Calculated properties

the reaction CCCC* → CCC* + C* on Ru(0001) by harmonic transition-state theory on r2SCAN+rVV10//rev-vdW-DF2 (remark: the same calculation in rev-vdW-DF2 missed its lab check on barriers) -> log10 of the forward rate constant in s⁻¹ (200 °C) 1.8, log10 of the forward rate constant in s⁻¹ (300 °C) 3.6, log10 of the forward rate constant in s⁻¹ (400 °C) 5.0, log10 of the backward rate constant in s⁻¹ (300 °C, per site at unit coverages) -3.3